Computed values

1. HF-mediated Si–N bond cleavage in the SiF3-NHSiH3 cluster model of SiN_x in water, no further explicit waters, etchant at 1 mol/L, associative path: DLPNO-CCSD(T)/CBS//B3LYP-D4 plus ωB97M-V/SMD solvation (remark: this method missed its lab check) ΔG_RC relative to isolated reactants (T = 25 °C) 24.7 kJ mol⁻¹, relative Gibbs energy of TS1 (Si-F bond forming and H transfer, 25 °C, separated reactants taken as zero) 92.4 kJ mol⁻¹, Gibbs free energy of the intermediate (adduct) relative to the separated reactants at 25 °C -47.7 kJ mol⁻¹, Gibbs free energy change from the separated reactants to the product complex at 25 °C -15.6 kJ mol⁻¹
2. the aqueous cleavage of the Si-N bond of Si(NH2)2(OH)-N(SiH3)2 (a cluster model of silicon nitride) by OH⁻ with N(CH3)4⁺, 3 further explicit waters, etchant at 1 mol/L, its parts already together, associative path: ωB97M-V/SMD//B3LYP-D4 (remark: this method missed its lab check) ΔG_RC relative to isolated reactants (T = 25 °C) -7.9 kJ mol⁻¹, relative Gibbs energy of TS1 (Si-O bond forming and H transfer, 25 °C, separated reactants taken as zero) 48.6 kJ mol⁻¹, Gibbs free energy of the intermediate (adduct) relative to the separated reactants at 25 °C 19.2 kJ mol⁻¹, ΔG‡ of the second TS (Si–N scission with H transfer, 25 °C) measured from the separated reactants 49.3 kJ mol⁻¹, Gibbs free energy change from the separated reactants to the product complex at 25 °C -28.9 kJ mol⁻¹
3. H3O⁺-assisted Si–O bond cleavage by H3PO4 in the low-k organosilicate cluster model Si(CH3)(OH)2-OSi(OH)3 in aqueous solution, 3 further explicit waters, etchant at 1 mol/L, its parts already together, associative path: LC-ωPBE-D3(BJ)/SMD//B3LYP-D4 (remark: this method missed its lab check) ΔG_RC relative to isolated reactants (T = 25 °C) 12.9 kJ mol⁻¹, relative Gibbs energy of TS1 (Si-O bond forming and H transfer, 25 °C, separated reactants taken as zero) 59.3 kJ mol⁻¹, Gibbs free energy of the first intermediate (adduct) relative to the separated reactants at 25 °C 47.0 kJ mol⁻¹, ΔG of TS2 vs. separated reactants (H transfer, 25 °C) 69.6 kJ mol⁻¹, relative Gibbs energy of the adduct INT2 (25 °C, separated reactants as zero) 70.3 kJ mol⁻¹, relative Gibbs energy of TS3 (Si-O scission, 25 °C, separated reactants = 0) 79.0 kJ mol⁻¹
4. aqueous-phase rupture of the Si–O linkage by the HF/H3O⁺ pair in gallium silicate modeled as the cluster Si(OH)3-OGa(OH)2(H2O), 3 further explicit waters, etchant at 1 mol/L, its parts already together, associative path: ωB97M-V/SMD//B3LYP-D4 (remark: this method missed its lab check; includes the metal's uptake of water; the metal may hold too few waters; forms with a further bridge, which can be much lower, were left out) ΔG_RC relative to isolated reactants (T = 25 °C) -54.7 kJ mol⁻¹, Gibbs free energy of the first transition state (Si-F bond formation) relative to the separated reactants at 25 °C -10.2 kJ mol⁻¹, Gibbs free energy of the first intermediate (adduct) relative to the separated reactants at 25 °C -20.5 kJ mol⁻¹, ΔG‡ of TS2 (2 H transfers) measured from the separated reactants at 25 °C -3.8 kJ mol⁻¹, relative Gibbs energy of the adduct INT2 (25 °C, separated reactants as zero) -23.2 kJ mol⁻¹, relative Gibbs energy of the third transition state (hydrogen transfer, 25 °C, separated reactants = 0) 1.8 kJ mol⁻¹
5. aqueous cleavage of the Si-O bond of Si(CH3)(OH)2-OSiH3 (a cluster model of a low-k organosilicate) by water (helped by acetic acid), 3 further explicit waters, etchant at 1 mol/L, associative path: ωB97M-V/SMD//B3LYP-D4 (remark: this method missed its lab check) ΔG_RC relative to isolated reactants (T = 25 °C) 15.0 kJ mol⁻¹, Gibbs free energy of the intermediate (adduct) relative to the separated reactants at 25 °C 68.5 kJ mol⁻¹, G(TS2) − ΣG(isolated reactants) for Si–O bond breaking with 2 H transfers at 25 °C 94.6 kJ mol⁻¹, Gibbs free energy change from the separated reactants to the product complex at 25 °C 22.3 kJ mol⁻¹
6. the aqueous cleavage of the Si-H bond of Si(CH3)3-H (a cluster model of hydrogen-rich SiC or SiCO) by OH⁻, 3 further explicit waters, etchant at 1 mol/L, associative path: ωB97M-V/SMD//B3LYP-D4 (remark: this method missed its lab check) ΔG_RC relative to isolated reactants (T = 25 °C) 31.9 kJ mol⁻¹, Gibbs free energy of the first transition state (Si-O bond formation) relative to the separated reactants at 25 °C 80.4 kJ mol⁻¹, Gibbs free energy of the first intermediate (adduct) relative to the separated reactants at 25 °C 70.7 kJ mol⁻¹, ΔG of TS2 vs. separated reactants (Si–H cleavage, 25 °C) 78.3 kJ mol⁻¹, G_rel of intermediate 2 after bond scission and attachment of a new group to the center (25 °C, reference: separated reactants) 31.0 kJ mol⁻¹, Gibbs free energy change from the separated reactants to the product complex at 25 °C -71.3 kJ mol⁻¹
7. Si-O hydrolysis step in acidic wet etching of SiO2 (modeled by the Si(OH)F2-OSiH3 cluster) with aqueous H3O⁺, 6 further explicit waters, etchant at 1 mol/L, associative path: ωB97M-V/C-PCM//B3LYP-D4 (remark: this method missed its lab check; probably too high, as the hydronium must stay beside the bond) ΔG_RC relative to isolated reactants (T = 25 °C) 30.7 kJ mol⁻¹, Gibbs free energy of the first transition state (Si-O bond formation) relative to the separated reactants at 25 °C 55.5 kJ mol⁻¹, Gibbs free energy of the first intermediate (adduct) relative to the separated reactants at 25 °C 44.8 kJ mol⁻¹, ΔG of TS2 vs. separated reactants (H transfer, 25 °C) 60.1 kJ mol⁻¹, relative Gibbs energy of the adduct INT2 (25 °C, separated reactants as zero) 54.3 kJ mol⁻¹, relative Gibbs energy of the third transition state (hydrogen transfer, 25 °C, separated reactants = 0) 80.7 kJ mol⁻¹
8. the aqueous cleavage of the Ge-Ge bond of GeH2(GeH3)-GeH3 (a cluster model of germanium) by water, 4 further explicit waters, in pure water, direct path with no adduct: ωB97M-V/SMD//B3LYP-D4 (remark: this method missed its lab check) ΔG_RC relative to isolated reactants (T = 25 °C) 21.8 kJ mol⁻¹, free energy of transition state TS1 above the separated reactants, Ge-O formation, Ge-Ge breaking and transfer of 2 H, 25 °C 171.7 kJ mol⁻¹, intermediate free energy referenced to the free reactants (bond broken, entering group bonded to the centre, 25 °C) 166.9 kJ mol⁻¹, Gibbs free energy change from the separated reactants to the product complex at 25 °C 41.1 kJ mol⁻¹
9. the aqueous cleavage of the Ge-Ge bond of GeH3-GeH3 (a cluster model of germanium) by acid hydrolysis with H3O⁺, 3 further explicit waters, etchant at 1 mol/L, direct path with no adduct: LC-ωPBE-D3(BJ)/SMD//B3LYP-D4 (remark: this method missed its lab check) ΔG_RC relative to isolated reactants (T = 25 °C) 32.6 kJ mol⁻¹, Gibbs energy at 25 °C of the activated complex (forming Ge···O, breaking Ge···Ge, transfer of 2 H) minus that of the isolated reactants 201.4 kJ mol⁻¹, Gibbs free energy change from the separated reactants to the product complex at 25 °C 44.2 kJ mol⁻¹
10. HF-induced Hf–O bond scission in Hf(OSiH3)2(OH)-OSiH3 (a cluster representing hafnium silicate) in water, 3 further explicit waters, etchant at 1 mol/L, a path on which the metal first binds the new group: LC-ωPBE-D3(BJ)/SMD//B3LYP-D4 (remark: this method missed its lab check; includes the metal's uptake of water; the metal may hold too few waters; forms with a further bridge, which can be much lower, were left out) ΔG_RC relative to isolated reactants (T = 25 °C) -55.3 kJ mol⁻¹, Gibbs free energy of the first transition state (Hf-F bond formation) relative to the separated reactants at 25 °C -8.3 kJ mol⁻¹, ΔG for forming the first intermediate, with the bond unbroken and a new non-water ligand on the metal, from the separate reactants at 25 °C -83.4 kJ mol⁻¹, ΔG‡ of TS2 (3 H transfers) measured from the separated reactants at 25 °C -55.8 kJ mol⁻¹, Gibbs free energy change at 25 °C from the separated reactants to the second intermediate, with the bond intact and a new non-water ligand on the metal center -58.1 kJ mol⁻¹, relative Gibbs energy of TS3 (Hf-O scission, 25 °C, separated reactants = 0) -21.4 kJ mol⁻¹
11. wet-etch step in which HF and H3O⁺ cleave the Si-O bond of Si(CH2CH2CF3)(OH)2-OSiH3, a cluster representing a low-κ film or a silane monolayer, in aqueous solution, 3 further explicit waters, etchant at 1 mol/L, its parts already together, associative path: ωB97M-V/SMD//B3LYP-D4 (remark: this method missed its lab check) ΔG_RC relative to isolated reactants (T = 25 °C) 24.6 kJ mol⁻¹, relative Gibbs free energy of TS1 (Si-F bond forming and 3 H transfers, 25 °C, separated reactants set to zero) 70.4 kJ mol⁻¹, Gibbs free energy of the first intermediate (adduct) relative to the separated reactants at 25 °C 29.5 kJ mol⁻¹, ΔG of TS2 vs. separated reactants (H transfer, 25 °C) 53.2 kJ mol⁻¹, relative Gibbs energy of the adduct INT2 (25 °C, separated reactants as zero) 45.0 kJ mol⁻¹, ΔG(INT3, adduct) vs. separated reactants at 25 °C 40.7 kJ mol⁻¹
12. the aqueous cleavage of the Sn-N bond of SnF3-NHSn(OH)3 (a cluster model of the oxidised surface of a nitride of Sn) by HF, 3 further explicit waters, etchant at 1 mol/L, a path on which the metal first binds the new group: r2SCAN-D4/SMD//B3LYP-D4 (remark: this method missed its lab check; includes the metal's uptake of water; the metal may hold too few waters; forms with a further bridge, which can be much lower, were left out) ΔG_RC relative to isolated reactants (T = 25 °C) -170.9 kJ mol⁻¹, relative Gibbs free energy of TS1 (Sn-F bond forming and 2 H transfers, 25 °C, separated reactants set to zero) -106.4 kJ mol⁻¹, ΔG(INT) relative to isolated reactants (bond unbroken, new metal-bound group other than H₂O, T = 25 °C) -209.3 kJ mol⁻¹, Gibbs free energy change from the separated reactants to the product complex at 25 °C -218.5 kJ mol⁻¹
13. Si–N bond cleavage in the silicon nitride cluster model Si(OH)2F-NHSiH3 by HF with HCl in aqueous solution, 3 further explicit waters, etchant at 1 mol/L, its parts already together, associative path: PBE0-D3(BJ)/SMD//B3LYP-D4 (remark: this method missed its lab check) ΔG_RC relative to isolated reactants (T = 25 °C) 12.5 kJ mol⁻¹, Gibbs free energy of the first transition state (Si-F bond formation) relative to the separated reactants at 25 °C 33.0 kJ mol⁻¹, Gibbs free energy of the intermediate (adduct) relative to the separated reactants at 25 °C -20.4 kJ mol⁻¹, ΔG of TS2 vs. separated reactants (Si–N cleavage, 25 °C) -7.3 kJ mol⁻¹, Gibbs free energy change from the separated reactants to the product complex at 25 °C -66.0 kJ mol⁻¹
14. F⁻-induced Si–Si bond scission in the silicon model cluster SiH(SiH3)2–SiH3 in water, 3 further explicit waters, etchant at 1 mol/L, associative path: LC-ωPBE-D3(BJ)/SMD//B3LYP-D4 (remark: this method missed its lab check) ΔG_RC relative to isolated reactants (T = 25 °C) 34.4 kJ mol⁻¹, Gibbs free energy of the first intermediate (adduct) relative to the separated reactants at 25 °C 70.4 kJ mol⁻¹, G_rel of intermediate 2 after bond scission and attachment of a new group to the center (25 °C, reference: separated reactants) 131.0 kJ mol⁻¹, relative Gibbs energy of TS3 at 25 °C (Si-O bond formation and H transfer, separated reactants = 0) 131.1 kJ mol⁻¹, Gibbs free energy change from the separated reactants to the product complex at 25 °C 2.5 kJ mol⁻¹
15. the aqueous cleavage of the Si-Cl bond of Si(SiH3)3-Cl (a cluster model of silicon after a halogen's etch) by OH⁻, 1 further explicit water, etchant at 1 mol/L, direct path with no adduct: r2SCAN-D4/SMD//B3LYP-D4 (remark: this method missed its lab check; with so few waters the separated reactants lie too high, so the etchant seems too reactive) ΔG_RC relative to isolated reactants (T = 25 °C) 28.3 kJ mol⁻¹, Gibbs free energy change from the separated reactants to the product complex at 25 °C -104.6 kJ mol⁻¹
16. aqueous reaction Si(OH)3-NH2 + HF2⁻ (Si–N scission, SiN_x cluster model), 2 further explicit waters, etchant at 1 mol/L, associative path: LC-ωPBE-D3(BJ)/SMD//B3LYP-D4 (remark: this method missed its lab check) ΔG_RC relative to isolated reactants (T = 25 °C) 13.4 kJ mol⁻¹, Gibbs free energy of the first transition state (Si-F bond formation) relative to the separated reactants at 25 °C 41.4 kJ mol⁻¹, Gibbs free energy of the intermediate (adduct) relative to the separated reactants at 25 °C -20.7 kJ mol⁻¹, ΔG of TS2 vs. separated reactants (Si–N cleavage, 25 °C) -1.8 kJ mol⁻¹, Gibbs free energy change from the separated reactants to the product complex at 25 °C -31.4 kJ mol⁻¹